DFT results

Ca2Pt4Ga3 (space group Cmce)
functional: r2SCAN meta-GGA
unscreened intraband plasma energy: 3.67 eV
smallest principal value of unscreened ħω_p: 3.61 eV
energy of the lowest-lying plasmon: 13.27 eV
−Re(ε)/Im(ε) at a wavelength of 633 nm: 0.46
solar absorptivity of the opaque material: 37 %
VLT (10 nm film): 31 %

K3CeU2O9 (space group P3m1)
functional: r²SCAN+U shifted to the HSE06 gap
long-wavelength index of refraction: 2.03
high-frequency dielectric constant: 4.11
589 nm refractive index: 2.09
long-wavelength birefringence: 0.001
birefringence (λ = 589 nm): 0.001
Abbe value: 21

TlH4Cl (space group C2/m)
functional: r²SCAN+rVV10 shifted to the HSE06 gap
589 nm index of refraction with vibration direction approximately normal to (100): 1.71
refractive index n_b at 589 nm: 1.95
RI at 589 nm (8° from the c axis): 1.99

MoMnB2 (space group Amm2)
functional: r2SCAN meta-GGA
remark: metallic, and in good metals electrons carry most of the heat
Pugh's ratio B/G: 1.34
longitudinal wave speed c_L: 8.26 km/s
shear-wave speed c_s: 5.06 km/s
mean sound speed: 5.58 km/s
θ_D: 783 K
minimum lattice thermal conductivity κ_min: 2.3 W/(m·K)

EuDy2S4 (space group Pnma)
functional: r2SCAN meta-GGA
elastic stiffness C11: 78.1 GPa
elastic stiffness C12: 34.9 GPa
elastic stiffness C13: 34.1 GPa
elastic stiffness C22: 135 GPa
elastic stiffness C23: 45.2 GPa
elastic stiffness C33: 125 GPa

KPtF6 (space group R-3)
functional: r2SCAN meta-GGA
heat of formation: -1.93 eV/atom

ε-diiron nitride (space group P-31m)
functional: r2SCAN meta-GGA
ε_2 at 0.5 eV excluding the intraband (Drude) term: 52
ε_2 at 0.75 eV excluding the intraband (Drude) term: 38
ε_2 at 1 eV excluding the intraband (Drude) term: 34
ε_2 at 1.25 eV excluding the intraband (Drude) term: 29
ε_2 at 1.5 eV excluding the intraband (Drude) term: 22
ε_2 at 2 eV excluding the intraband (Drude) term: 18

Ca5Pd (space group Pmma)
functional: r2SCAN meta-GGA
N(E_F): 0.79 per eV per atom

Au2SnS3 (space group Cmc2_1)
functional: r²SCAN+rVV10
EFG V_zz (Sn): 6.33 ×10²¹ V/m²
EFG asymmetry (Sn): 0.22

La6C3F2 (space group C2/m)
functional: r2SCAN meta-GGA
net magnetic moment μ: 0.11 μ_B/atom

FeRhP6 (space group C2/m)
functional: r2SCAN meta-GGA
N(E_F): 0.082 per eV per atom

CrRh5Zn4 (space group P4/mmm)
functional: r2SCAN meta-GGA
net magnetic moment μ: 0.00 μ_B/atom

Nb2S3 (space group C2/m)
functional: r2SCAN meta-GGA
occupation n_4d per Nb atom: 4.1
Nb 4d-band center vs. E_F (occupied states): -3.19 eV
occupation n_3p per S atom: 4.4
S 3p-band center vs. E_F (occupied states): -4.15 eV

Ba(OH)F (space group Pmn21)
functional: r2SCAN meta-GGA
hole eff. mass (a direction): 7.5 m₀
hole effective mass along the c axis: 17 m₀
effective mass of holes in the b direction: 17 m₀

LaPd6In (space group P4/mmm)
functional: r2SCAN meta-GGA
occupation n_5s per In atom: 1.2
In 5s-band center vs. E_F (occupied states): -5.51 eV
occupation n_5p per In atom: 1.8
In 5p-band center vs. E_F (occupied states): -3.71 eV

YPu3O8 (space group R-3m)
functional: r²SCAN+U
mean imaginary part of the interband dielectric function from 800 to 2500 nm: 2.5